DFT results

formula & symmetry & system & method & remark & result \\
\hline
ordered Si$_{0.5}$Ge$_{0.25}$Sn$_{0.25}$ & #156 & biaxially strained by -1.5% in the (0001) plane & GGA-PBE & - & average volume per atom 24.3 Å^3/atom \\
ordered Cd$_{0.5}$Zn$_{0.5}$S$_{0.5}$Se$_{0.5}$ & #156 & - & GGA-PBEsol & - & B$_0$ 60 GPa \\
ordered AlP$_{0.25}$As$_{0.75}$ & #38 & - & MS2 & - & calculated minimum direct band gap 1.803 eV \\
Li$_2$HCl & #166 & under uniaxial strain of +2% in the [1$\bar{1}$00] direction & GGA-PBEsol & without LO-TO splitting & top zone-centre optical mode 744 1/cm \\
LiAg$_7$ & #225 & +1.5% shear, axes [001] and [110] & LDA & - & mean NN distance 2.800 Å; distance from silver to the closest atom in its first coordination shell 2.800 Å; largest Ag–ligand distance in the first coordination shell 2.829 Å \\
Mg2HgTe3 & Imm2 & - & PET-OMat-S (machine-learned potential) & - & E$_{form}$ -0.63 eV/atom \\
BaPbO$_2$S & #123 & at p = 3 GPa & GGA-PBE & doubtful & electronic DOS in a window of about ±0.2 eV centered on the Fermi energy 0.244 states/eV per atom \\
ordered Zr$_{0.5}$Hf$_{0.5}$Se$_{1.5}$Te$_{0.5}$ & - & isolated sheet & GGA-PBEsol & - & calculated VBM–CBM gap 0.00 eV \\
zinc-blende SnC & #216 & - & LDA & - & E$_{form}$ 0.78 eV/atom \\
Ta$_2$WC$_3$ & #12 & - & PET-OMAD-S (machine-learned potential) & - & E$_{form}$ -0.39 eV/atom \\
Fe$_2$Si$_3$ & #116 & using the Ru$_2$Si$_3$ cell parameters & GGA-PBE & - & calculated minimum direct band gap 0.183 eV \\
Pt$_2$Al$_3$ & #164 & biaxially strained by -1.6% in the (0001) plane & GGA-PBEsol & - & electronic DOS in a window of about ±0.2 eV centered on the Fermi energy 0.169 states/eV per atom; strain energy 7.687 meV per atom; ⟨σ$_∥$⟩ (tension positive) -4.728 GPa \\
galena (PbS) & Fm-3m & +0.75% biaxial strain in the (001) plane & optB86b-vdW & - & strain energy 1.240 meV per atom; ⟨σ$_∥$⟩ (tension positive) 1.107 GPa \\
LiBaTiNbO$_6$ & #216 & - & MACE-MPA-0+D3(BJ) (machine-learned potential) & - & average volume per atom 12.7 Å^3/atom \\
ordered Mg$_{0.5}$Cd$_{0.25}$Zn$_{0.25}$Se & #6 & under uniaxial strain of -2% in the [100] direction & PBE0@PBE & - & calculated minimum direct band gap 3.210 eV \\
ordered ZnSnP$_{1.5}$As$_{0.5}$ & #5 & - & GGA-PBEsol & - & hole effective mass m$_h$* harmonically averaged over directions 0.137 m0 \\
Sb$_2$SiO$_5$ & #36 & - & GGA-PBE & - & E$_{form}$ -1.83 eV/atom \\
ordered SnS$_{0.6}$Se$_{1.4}$ & #8 & +2.4% shear, axes [010] and [100] & PBE+D3(BJ) & - & mean NN distance 2.645 Å; distance from tin to the closest atom in its first coordination shell 2.591 Å; largest Sn–ligand distance in the first coordination shell 2.753 Å \\
GeSb$_2$S$_2$Te$_2$ & #8 & - & r²SCAN & - & distance from sulfur to the closest atom in its first coordination shell 2.330 Å; largest S–ligand distance in the first coordination shell 3.241 Å \\
NiHfF$_6$ & #225 & - & PBE+U & - & net magnetic moment μ 0.25 μ_B/atom \\
MoS$_2$ & - & isolated sheet, +1.6% in-plane biaxial strain & GGA-PBEsol & - & calculated VBM–CBM gap 1.48 eV \\
GeSe & - & sheet & GGA-PBEsol & - & average in-plane Young's modulus of the sheet 47.20 N/m \\
BiSb5Te9 & - & sheet, +1% uniaxial strain in its plane, at right angles to a shortest lattice vector & GGA-PBE & - & ionization potential 5.09 eV \\
Pb$_2$FeTaO$_6$ & #225 & under uniaxial strain of +1% in the [111] direction & vdW-DF-C09 & not the ground state & net magnetic moment μ 0.50 μ_B/atom \\
Sc$_3$GaO$_6$ & #146 & - & GGA-PBEsol & doubtful & hole effective mass m$_h$* harmonically averaged over directions 1.369 m0 \\
B$_3$V$_3$N$_8$ & #174 & - & LDA & - & calculated VBM–CBM gap 0.00 eV \\
Ti$_3$MoCo$_8$ & #160 & - & GGA-PBEsol & - & average volume per atom 11.7 Å^3/atom \\
In2GaAlO6 & P-6m2 & - & TPSS & - & average volume per atom 11.5 Å^3/atom \\
RuIr$_3$Si$_8$ & #65 & - & GGA-PBEsol & - & average volume per atom 15.2 Å^3/atom \\
CaIn$_2$C$_2$ & #10 & - & MACE-MPA-0 (machine-learned potential) & without LO-TO splitting & top zone-centre optical mode 638 1/cm \\
Ti$_2$CS$_2$ & #139 & biaxially strained by -0.5% in the (001) plane & PBE+D3(BJ) & - & unit-cell parameter a 4.028 Å; density ρ 3.459 g/cc; mean NN distance 2.219 Å; distance from carbon to the closest atom in its first coordination shell 2.014 Å; largest C–ligand distance in the first coordination shell 2.014 Å; relative change in the (001) interplanar spacing 0.570 % \\
BeZn$_5$S$_5$Te & #156 & - & MACE-MPA-0 (machine-learned potential) & - & lowest zone-center optical phonon frequency (negative if imaginary) 38.23 1/cm \\